First-principles data

Q: What does harmonic transition-state theory on rev-vdW-DF2 give for the reaction Al(CH3CH(CH2)CH3)3* → Al(CH3CH(CH2)CH3)2* + CH3CH(CH2)CH3* on Al-terminated θ-CuAl2(001) (remark: this method missed its lab check on barriers; no saddle, as the path falls straight to the products)?
A: The log10 of the forward rate coefficient in s⁻¹ at 200 °C is 9.6, the log10 of the forward rate coefficient in s⁻¹ at 300 °C is 10.0, the log10 of the forward rate coefficient in s⁻¹ at 400 °C is 10.3 and the base-10 logarithm of the per-site reverse rate constant in s⁻¹ at 300 °C and unit coverages is 6.9.

Q: What does ωB97M-V/C-PCM//B3LYP-D4 give for aqueous-phase scission of the germanium–silicon bond in Ge(SiH$_3$)(OH)$_2$-SiH$_3$ (a molecular model for SiGe) by HF (6 extra explicit H2O, [etchant] = 1 M, direct, adduct-free alternative to the lowest pathway found) (remark: this method missed its lab check; ωB97M-V's barriers for Ge and SiGe are far above those from measured etch rates)?
A: The maximum Gibbs energy rise from the reactants or any minimum to a later transition state at 25 °C is 156.8 kJ mol⁻¹.

Task: estimate the LAK on r2SCAN geometries result for an O atom (bonded to 3 Ga; 2.48 Å from the defect) at an O vacancy holding one H (charge -1; as H on metal; the missing O was bonded to 3 Ga; nearest metals Ga at 1.9 Å, Ga at 2.2 Å, Ga at 2.5 Å, Ga at 2.5 Å and Ga at 2.9 Å) in amorphous InGaO_x (In/Ga = 1/2) (remark: such values missed their lab check; a learned potential made the glass; metals trap two of the electrons, and in HSE06 such forms are almost never as stable as charge +1; includes a lasting rearrangement of the glass).
Answer: ¹⁷O quadrupole coupling constant (C_Q) 5.71 MHz

Q: What does r2SCAN+rVV10//rev-vdW-DF2 give for WBr₅(g) + 5/2 HCHO(g) → W(s) + 5/2 CO(g) + 5 HBr(g) (remark: this method missed its lab check, putting depositions too far uphill)?
A: The ZPE-uncorrected reaction energy (electronic energies only) is 2.14 eV, the Gibbs free energy of reaction at 200 °C and 1 bar partial pressure of each gas is -0.89 eV, the Gibbs free energy of reaction at 300 °C and 1 bar partial pressure of each gas is -1.42 eV and the Gibbs free energy of reaction at 400 °C and 1 bar partial pressure of each gas is -1.94 eV.

Q: What does PBE0-D4//rev-vdW-DF2 give for gaseous Al2(C17H32N3)2(OMe)2(Me)2 in the saturated vapor over solid Al2(C17H32N3)2(OMe)2(Me)2 (C17H32N3 has SMILES CCN(CC)C(=NC1CCCCC1)[N-]C1CCCCC1) (molecular crystal, space group C2/c, Z = 2 in the primitive cell) (remark: the same calculation in rev-vdW-DF2 missed its lab check on differences between like compounds; melting and decomposition are ignored; this method overstates metal-organics' vapor pressures, on average over tenfold)?
A: The vapour-phase mole fraction at the temperature where the vapour pressure reaches 1 Torr is 0.30.

Task: estimate the r2SCAN-D4/SMD//B3LYP-D4 result for the aqueous cleavage of the Ge-O bond of Ge(GeH3)(OH)2-OGeH3 (a cluster model of germanium's native oxide) by HF with H3O⁺ (3 extra explicit H2O, [preassociated etchant] = 1 M, associative mechanism) (remark: this method missed its lab check).
Answer: maximum Gibbs energy rise from the reactants or any minimum to a later transition state at 25 °C 27.7 kJ mol⁻¹ and log₁₀(k$_{TST}$/s⁻¹) per bond (25 °C, [preassociated etchant] = 1 M) 7.9

Q: What does r2SCAN on HSE06 geometries give for In on the Hf site next to Zr on the Hf site in m-hafnium(IV) oxide (charge 0, spin 1/2, about C1 symmetry, nucleus: O with 2 Hf at 2.07 to 2.11 Å, 1 O at 2.33 Å and 1 In at 2.49 Å, with the most spin) (remark: in a test radical the isotropic part was over 25% off the all-electron value)?
A: The a$_{iso}$(¹⁷O) is -78.5 MHz and the anisotropic ¹⁷O hyperfine coupling constant b (A∥ = a + 2b) is -88.8 MHz.

Task: estimate the optB86b-vdW on r2SCAN geometries result for vacancy-mediated Be diffusion in tetragonal iridium(IV) oxide (P4$_2$/mnm) (Ir-site substitutional–vacancy pair, vacancy also on the Ir site) (remark: not checked against measurements; a structure wasn't relaxed in its final electronic state; a lower path may be missing; activation energies built on it missed their lab check).
Answer: migration energy along [1$\bar{1}$0] 3.57 eV, upper bound on the migration barrier for three-dimensional diffusion 3.97 eV and energy of the highest solute–vacancy exchange transition state above the lowest-energy solute–vacancy pair 3.66 eV

Q: What does HSE06-D3(BJ)//r2SCAN+rVV10 give for the reaction AlCl3(CH3CN)* + 3 H* (on O) → Al vacancy holding 3 H + AlCl3(CH3CN)(g) at a top Al atom (originally bonded to 3 O) on bare α-Al2O3(0001) (1.37 nm² cell) (remark: not checked against measurements; a state may be metastable)?
A: The energy cost of releasing the etch product from the surface into the gas phase is 3.15 eV.

Q: What does r2SCAN+rVV10 give for H/NbN(100) with 15.5 H atoms nm⁻² adsorbed on the originally clean surface (0.78 nm² supercell) (remark: a rebuilt layer, which a real surface needn't reach)?
A: The pre-modification mean Bader charge of surface Nb that becomes bonded to 1 added H is 1.75 e, the average Bader charge on surface Nb atoms with 1 added H, after surface modification is 1.73 e, the ⟨d(Nb–N)⟩ of the intact back bonds before modification for surface Nb bonded to 1 of the added H atoms is 2.200 angstrom and the mean interatomic distance along intact Nb–N back bonds in the modified surface, for surface Nb binding 1 added H is 2.215 angstrom.

Task: estimate the RPBE + transition-state theory with a kT/h prefactor result for a dangling bond of Ge3≡Ge• type near the Ge(001)/GeO$_2$ interface (0.9 Å into the Ge from interface 1, total charge 0, reaction: Ge-F + H2O → Ge-OH + HF) (remark: one path at one site in one model; HSE06 and r2SCAN have different tops; not checked against measurements).
Answer: log₁₀ of the forward reaction rate (s⁻¹) including zero-point energy at 125 °C 3.0, log₁₀ of the forward reaction rate (s⁻¹) including zero-point energy at 400 °C 7.3, log10 k$_r$ (s⁻¹, ZPE-corrected, T = 125 °C) 4.1 and log10 k$_r$ (s⁻¹, ZPE-corrected, T = 400 °C) 8.0

Task: estimate the PBE0-D3(BJ)/SMD//B3LYP-D4 result for Si-N bond breaking by H2O (NH$_3$-assisted, aqueous, Si3N4 cluster model Si(OH)$_2$F-NHSiH$_3$) (associative pathway, 3 additional explicit waters, etchant concentration 1 mol/L) (remark: this method missed its lab check).
Answer: relative Gibbs energy of the post-reaction complex (25 °C, separated reactants as zero) -28.4 kJ mol⁻¹

Task: estimate the DFT-r2SCAN result for an O atom (bonded to 4 In; 2.74 Å from the defect) at interstitial H (charge -1; as H on metal; nearest metals In at 1.8 Å, In at 2.1 Å, In at 2.8 Å, In at 2.9 Å and In at 3.5 Å) in amorphous InGaO_x (In/Ga = 3/1) (remark: not checked against measurements; a learned potential made the glass; usually not the lowest form at this charge; without the cell's charged background, about 0.2 eV higher per unit of positive charge; with the core hole its sign may differ).
Answer: initial-state O 1s core-level shift (CLS) from the mean O binding energy in the defect-free film 0.25 eV and defect-induced initial-state shift in the O 1s binding energy of the same atom 0.22 eV

Task: estimate the r2SCAN+rVV10 result for rs-MgO (16-f.u. supercell, 8 Mg replaced with Cd) (one quasirandom arrangement, vanishing stress tensor, sp. gr. P1, pseudocubic directions labeled so that a ≤ b ≤ c) (remark: not checked against measurements; includes local shifts around the defects).
Answer: mean polar off-centring of magnesium along the a axis 0.002 angstrom, b component of the average Mg polar displacement 0.001 angstrom, average c-axis polar displacement of magnesium atoms 0.004 angstrom and ionic polarisation using formal charges 0.1 μC/cm2

Task: estimate the DFT-r2SCAN result for vacancy-mediated Mg diffusion in hexagonal titanium carbosilicide (P6$_3$/mmc) (Si-site substitutional–vacancy pair, vacancy also on the Si site) (remark: this method missed its lab check; diffusion in real samples may be far faster).
Answer: activation energy of diffusion with equilibrium vacancies, referenced to bulk Si 3.27 eV

Q: What does r2SCAN on r2SCAN+rVV10 geometries give for 2H-phase WS$_2$ (P63/mmc) with 2.08% Ge-for-S substitution (dopant concentration 7.7×10²⁰ cm⁻³) (bulk, supercell with neutral dopants, fixed undoped r2SCAN+rVV10 lattice, Wyckoff site symmetry 3m, spin-orbit coupling omitted) (remark: not checked against measurements; another form is close in energy, and other methods may prefer it; its carriers are neither clearly free nor bound)?
A: The doping-induced valence band edge shift (aligned at the host cores) is 0.066 eV, the spectral weight P$_{Km}$(k) of the valence band edge state is 93 %, the fraction of the valence band edge state on germanium is 3.1 %, the exchange splitting of the valence band maximum (minority minus majority spin) is 0.058 eV, the CBM shift upon doping, with host-core alignment is 0.013 eV and the fraction of spectral weight preserved at the conduction band edge is 98 %.